DFT results

A neutral Al vacancy in Ti5AlSb2 (space group C2/c) (32-atom cell, from the pure elements) was studied in vdW-DF-cx (remark: doubtful: it includes the strain energy of another functional's geometry), where its ΔEf equals 3.35 eV.
A neutral Ta vacancy (VTa) (site 2 of 7) in Ta₁₃W₃ (space group Amm2) (32-atom cell, Ta-rich growth conditions) was studied in HSE06 hybrid DFT (remark: doubtful: it includes the strain energy of another functional's geometry), where its ΔEf equals 3.37 eV.
A neutral B-on-Co antisite in MgScCo4B4 (space group P4/mmm) (40-atom cell, from the pure elements) was studied in r2SCAN+rVV10, where its ΔEf equals 1.52 eV.
Within r2SCAN+D3(BJ), a neutral Te vacancy in In2Ga2Se3Te (space group Cm) (48-atom cell, from the pure elements) is found to have a ΔEf of 2.47 eV.
A neutral Te vacancy (VTe) in Y₅SnTe₄ (space group I4/m) (30-atom supercell, elemental reference states) was studied in DFT-LDA (remark: doubtful: it includes the strain energy of another functional's geometry), where its ΔEf equals 4.25 eV.
Within TPSS, a neutral Si vacancy (VSi) (site 3 of 3) in Ge₂Si₃ (space group I4̄m2) (30-atom cell, Ge-rich growth conditions) (remark: doubtful: it includes the strain energy of another functional's geometry) is found to have a ΔEf of 2.88 eV.
Within vdW-DF2, a neutral O vacancy (VO) (next to 4 Bi) in BaBi₄O₆Cl₂ (space group I4/mmm) (26-atom supercell, elemental reference states) (remark: doubtful: it includes the strain energy of another functional's geometry) is found to have a ΔEf of 3.71 eV.
A neutral Hf-on-Mo antisite (HfMo) in HfTiMoSi₆ (space group P2) (36-atom supercell, elemental reference states) was studied in r2SCAN+SOC (remark: doubtful: it includes the strain energy of another functional's geometry), where its ΔEf equals 0.07 eV.
Within r2SCAN+rVV10, a neutral Al-on-Ga antisite (AlGa) in Ti₂Mn₂Rh₂GaAl (space group P4̄m2) (32-atom supercell, elemental reference states) (remark: doubtful: it includes the strain energy of another functional's geometry) is found to have a ΔEf of -0.64 eV.
A neutral Au vacancy (VAu) (site 3 of 5) in PtAu₁₅ (space group P6̄m2) (32-atom cell, Au-rich growth conditions) was studied in GGA-PBEsol, where its ΔEf equals 0.79 eV.
A neutral Bi-on-Au antisite (BiAu) (site 2 of 2) in AuBiO₂ (space group C2/m) (32-atom supercell, elemental reference states) was studied in vdW-DF-cx (remark: doubtful: it includes the strain energy of another functional's geometry), where its ΔEf equals 0.07 eV.
A neutral Zr-on-La antisite (ZrLa) in La₆ZrO₁₂ (space group R3̄) (38-atom supercell, elemental reference states) was studied in r2SCAN+rVV10, where its ΔEf equals -2.43 eV.
A neutral Mn-on-P antisite (Mn_P) in MnVP₂O₈F₂ (space group P1̄) (28-atom supercell, elemental reference states) was studied in r2SCAN+rVV10, where its ΔEf equals 3.51 eV.
Within MS-PBEl, a neutral Zr vacancy (site 1 of 3) in HfZr3Sb2P2 (space group P3m1) (32-atom cell, from the pure elements) (remark: doubtful: it includes the strain energy of another functional's geometry) is found to have a ΔEf of 3.81 eV.
A neutral C interstitial defect (Cᵢ) in ScCu₂Zn₁₀ (space group P1̄) (26-atom supercell, elemental reference states) was studied in GGA-PBEsol, where its ΔEf equals 1.98 eV.
Within HSE06 hybrid DFT, neutral interstitial N (Nᵢ) in Sc₂GaAlN₄ (space group I4̄) (32-atom supercell, elemental reference states) (remark: doubtful: it includes the strain energy of another functional's geometry) is found to have a ΔEf of 2.77 eV.
Within PET-MAD-S 1.6 (machine-learned potential), a neutral K vacancy (VK) in K₂Li₂HfSe₄ (space group C2/m) (27-atom supercell, elemental reference states) is found to have a ΔEf of 2.75 eV.
A neutral Rh vacancy (VRh) (site 1 of 2) in TaRu₂RhAl₂ (space group P4mm) (48-atom supercell, elemental reference states) was studied in WC (remark: doubtful: it includes the strain energy of another functional's geometry), where its ΔEf equals 2.88 eV.
A neutral Ga-on-Ge antisite (GaGe) in Sc₃RuGa₃Ge₂ (space group P31m) (54-atom supercell, elemental reference states) was studied in r2SCAN+D3(BJ)-ATM, where its ΔEf equals 0.26 eV.
A neutral Y vacancy (VY) in Y₂Ir₃Ga (space group R3̄m) (24-atom supercell, elemental reference states) was studied in r2SCAN-L (remark: doubtful: it includes the strain energy of another functional's geometry), where its ΔEf equals 2.47 eV.
A neutral Ti vacancy (VTi) (site 1 of 3) in NbTi₃O₈ (space group Cm) (36-atom supercell, elemental reference states) was studied in r2SCAN+D3(BJ)-ATM, where its ΔEf equals 7.13 eV.
Within r2SCAN+SOC, a neutral Hf vacancy (Vac_Hf) (next to 3 Hf, 1 Mo and 12 V) in Hf₃V₈Mo (space group Cm) (36-atom supercell, elemental reference states) (remark: doubtful: it includes the strain energy of another functional's geometry) is found to have a ΔEf of 4.20 eV.
Within HSE06 hybrid DFT, a neutral Br vacancy (site 2 of 3) in Li2TlMnBr6 (space group P-1) (30-atom cell, from the pure elements) (remark: doubtful: it includes the strain energy of another functional's geometry) is found to have a ΔEf of 0.45 eV.
A neutral S vacancy (VS) in Sc₂SeS (space group P6₃/mmc) (32-atom supercell, elemental reference states) was studied in HSE06 hybrid DFT (remark: doubtful: it includes the strain energy of another functional's geometry), where its ΔEf equals 4.71 eV.
Within GGA-PBEsol, a neutral S vacancy (site 1 of 4) in Cd5ZnS6 (space group R3) (24-atom cell, from the pure elements) is found to have a ΔEf of 2.45 eV.
Within MS1, a neutral Sn vacancy (VSn) (7-fold site) in Pt₃Sn₄ (space group R3̄m) (28-atom cell, Sn-rich growth conditions) (remark: doubtful: it includes the strain energy of another functional's geometry) is found to have a ΔEf of 1.60 eV.
A neutral Zn vacancy (site 5 of 5) in CdZn5SSe5 (space group Cm) (36-atom cell, from the pure elements) was studied in DFT-LDA (remark: doubtful: it includes the strain energy of another functional's geometry), where its ΔEf equals 3.52 eV.
Within r2SCAN meta-GGA, a neutral Ca-on-La antisite (CaLa) in CaLa₂CoO₆ (space group R3̄) (30-atom supercell, elemental reference states) (remark: doubtful: the run may have ended in a false, metastable or unconverged electronic or spin state) is found to have a ΔEf of 3.00 eV.
Within GGA-PBEsol, a neutral Mo vacancy (VMo) (8-fold site) in Ta₄Mo₃Ir (space group Pmmm) (32-atom supercell, elemental reference states) is found to have a ΔEf of 3.33 eV.
A neutral Sr vacancy (VSr) in SrLa₂InN (space group P4/mmm) (30-atom supercell, elemental reference states) was studied in SevenNet-0 (machine-learned potential), where its ΔEf equals 1.26 eV.
Within r2SCAN meta-GGA, a neutral C vacancy in Cs2LiCoC6N6 (space group Fm-3m) (32-atom cell, from the pure elements) is found to have a ΔEf of 2.73 eV.
A neutral Ga vacancy (VGa) (11-fold site) in ScIr₂Ga₄ (space group R3̄m) (49-atom supercell, elemental reference states) was studied in GGA-PBEsol, where its ΔEf equals 1.77 eV.